Calculated properties

compound & symmetry & case & theory & remark & result \\
\hline
Ni at the Σ13 (431)[-111] symmetric tilt grain boundary in fcc Cu & - & one solute atom per 0.98 nm² & PBEsol & only its sign in r2SCAN was checked against measurements & Rice-Wang change in the work of separation per solute atom (negative if embrittling) (solute at its most stable site on either fracture surface) -0.01 eV \\
Re & P6$_3$/mmc, no. 194 & O interstitial defect (O$_\text{i}$), lowest-energy site, O coordinated by 4 Re, O from H$_2$O with H$_2$ released & r2SCAN+rVV10 on rescaled r2SCAN geometries & the same calculation in r2SCAN missed its lab check on heats of solution & solution energy (without zero-point energy) 2.45 eV; solution energy (with zero-point energy from r2SCAN) 2.27 eV \\
interstitial oxygen near the interface between HfO$_2$ and Ge(001) & - & 5.9 Å into the amorphous HfO2 from interface 1, the upper (001) face of Ge against HfO2, bonded to 3 Hf + 1 O at charge 0, bonded to 3 Hf at charge -2 & HSE06 & one site in one model; one charge is only metastable; includes a wider rearrangement of the stack; the defect moves or rebonds away from this site; its depth differs with its charge; this method missed its lab check & transition level above valence band of amorphous HfO2 (-1/-2) 1.03 eV; transition level below conduction band of amorphous HfO2 (-1/-2) 4.53 eV \\
OH-terminated α-cristobalite SiO$_2$(101) with 4.9 single Si-OH groups per nm² & - & those unreacted O-H bonds that were held in place (4 per cell) around the step O-Ru(C5H5)* + H2O + H2O → O-Ru(OH)* + CpH + H2O (earlier: RuCp2 binds at O-H and loses Cp as CpH), 1.6 nm² supercell & finite-field PBEsol & not checked against measurements; each bond is taken as a local mode & summed infrared intensity of their stretches (before the step, field normal to the surface) 13 km/mol \\
SiO2 on Si0.5Ge0.5(001) strained to Si & - & Si atom (bonded to 3 O at 1.61 to 1.64 Å and 1 Si at 2.41 Å; 1.2 Å from the defect's centre; 3.3 Å into the amorphous SiO2 from the interface) at an O vacancy (charge 0; 2.7 Å into the amorphous SiO2 from the interface) in a stack & PBEsol ΔSCF on HSE06 geometries & atoms' shifts narrowly missed their lab check; one small model of the interface; the alloy is an ordered stand-in; the frozen core made Si's shifts 12% too large in test molecules & core-level Si 2p binding-energy shift (relative to the same atom without the defect) -0.69 eV; initial-state part of the Si 2p shift (relative to the same atom without the defect) -0.13 eV; final-state (screening) part of the Si 2p shift (relative to the same atom without the defect) -0.56 eV \\
Mo & Im$\bar{3}$m, no. 229 & Cl on one Mo site paired with F displaced from the center of a second, vacant Mo site, 108-site supercell, pair separation 3.09 Å, lattice-site separation 4.46 Å, 3 common host neighbors, F coordinated by 5 Mo & RPBE on rescaled r2SCAN geometries & the same calculation in r2SCAN missed its lab check on indium's pairs in Cu and Ag; may include binding to the vacancy beside F; the interaction reaches far, so further shells and periodic images may matter & binding energy (positive if they attract) 0.045 eV \\
wurtzite AlN & P63mc & Be on Al's site next to Mg on Al's site, charge -1, spin 1/2, about Cs symmetry, nucleus: N with 4 Al at 1.88 to 1.90 Å, 2.92 Å from the atom with the most spin, mean of 2 alike & r2SCAN on HSE06 geometries & - & net spin on the atom (in its Voronoi cell) 0.033 electrons \\
titanium-doped α-Ga$_2$O$_3$ (R-3c), 3.12% Ga-site substitution, 1.3×10²¹ cm⁻³ & - & periodic neutral doping, host r2SCAN lattice, site symmetry 1, without spin-orbit coupling & LAK on r2SCAN geometries & not checked against measurements; another form is close in energy, and other methods may prefer it & shift of the valence band edge on doping (aligned at the host's cores) -0.018 eV; spectral weight kept by the valence band edge 97 %; share of the valence band edge on Ti 0.1 %; spin splitting of the valence band edge (minority minus majority) 0.003 eV; shift of the conduction band edge on doping (aligned at the host's cores) 0.102 eV; spectral weight kept by the conduction band edge 97 % \\
bare Ir(111) & - & band of the bend of IrH bonded to 9 Ir (the higher in wavenumber of 2 such; one mode per cell) at the reacting site after the step H2O → OH* + H* (H2O dissociates at a bond to H), 1.0 nm² cell & rev-vdW-DF2 & such values missed their lab check in r2SCAN+rVV10; the product may have lower forms & harmonic wavenumber 533 cm-1 \\
gas-phase oxygen transfer Ru(CH3)Cp(CO) + N2O → RuO(CH3)Cp(CO) + N2 & - & - & ωB97M-V//ωB97X-D3(BJ) & spin-contaminated & Eckart tunneling factor at the highest transition state (100 °C, singlet path) 2.1; Eckart tunneling factor at the highest transition state (200 °C, singlet path) 1.6; Eckart tunneling factor at the highest transition state (300 °C, singlet path) 1.3; Eckart tunneling factor at the highest transition state (400 °C, singlet path) 1.2 \\
an extra K atom in amorphous Pd80Si20 & - & relaxed from the largest voids, mean over sites & r2SCAN & a learned potential made the glass & Bader charge of K (at rest) 0.67 e; Bader volume of K (at rest) 15.0 Å³; magnetic moment of K (at rest) 0 μB; distance from K to its nearest atom (at rest) 2.80 Å \\
extra O atom at an interstitial site near the amorphous HfO$_2$/amorphous InGaZn$_4$O$_7$ interface & - & host a-HfO$_2$, depth from interface 2: 0.1 Å, bonded neighbors: 1 O at q = +2, 2 Hf and 1 In at q = -2 & HSE06 & one site in one model; this method missed its lab check; includes rebonding & vertical level above valence band of amorphous InGaZn4O7 (charge +1 to 0) 3.29 eV; relaxation energy after the vertical transition (charge +1 to 0) 1.57 eV; mass-weighted displacement ΔQ between the charge states (+1/0) 20.4 amu^½ Å \\
zinc-blende InP & F-43m & Si on In's site next to interstitial H, charge +1, spin 1/2, about C3v symmetry, nucleus: P with 1 H at 1.58 Å and 3 In at 2.55 Å, with the most spin & HSE06 & this charge is never the stable one & net spin on the atom (in its Voronoi cell) 0.303 electrons; net s spin on the atom (in its PAW sphere) 0.020 electrons; net p spin on the atom (in its PAW sphere) 0.197 electrons; net d spin on the atom (in its PAW sphere) -0.002 electrons \\
P-substituted ZnSe (F-43m, Se-site dopant fraction 6.25%, dopant concentration 1.4×10²¹ cm⁻³) & - & neutral dopants in a periodic supercell, undoped r2SCAN lattice parameters, without SOC & TASK on r2SCAN geometries & not checked against measurements & Fermi level below the valence band edge (undoped host with as many holes in jellium) 0.226 eV \\
amorphous oxide with a metal composition of In:Ga:Zn = 2:1:1 & - & In atom (bonded to 5 O at 2.00 to 2.36 Å), non-defective cell, melt-quench realization 8 & r2SCAN & such values missed their lab check, which had only other elements; a learned potential made the glass & quadrupole coupling C_Q of ¹¹⁵In -221 MHz; field-gradient asymmetry η 0.58 \\
lone Ru adatom at a B step of Ru(0001) whose edge carries Ta in every third site, the step having a triangular microfacet & - & - & PBEsol & the added element's arrangement is assumed & energy at the step's foot relative to the terrace -0.711 eV \\